Crystal  Space group  Method  Enthalpy of formation [eV atom⁻¹]
ZrGaCd2  I4/mmm  PET-OMAD-S (machine-learned potential)  -0.19
Mo1 Nb2 S8 Ta1  P6̄m2  r2SCAN+D3(BJ)  -1.20